{"formula": "germanium-I", "case": "substitutional Li (LiGe)", "xc": "r2SCAN", "remark": "this charge state isn't settled", "Bader charge on Li for defect charge state q = -1 [e]": 0.82}
{"formula": "2H-molybdenum(IV) selenide", "sg": "No. 194", "case": "Li substitutional on Mo (LiMo)", "xc": "r2SCAN+rVV10", "Bader charge on Li for defect charge state q = +1 [e]": 0.87, "Bader charge on Li for defect charge state q = 0 [e]": 0.87, "Bader charge on Li for defect charge state q = -1 [e]": 0.87, "Bader charge on Li for defect charge state q = -2 [e]": 0.87}